Calculated properties

LDA (VWN) predicts that MnNiSnV (F-43m) (under an applied pressure of 16 GPa) has a calculated Eg of 0.00 eV.
PET-OMAD-S (machine-learned potential) gives MgZnO2 (P-4m2) a compression modulus of 129 GPa.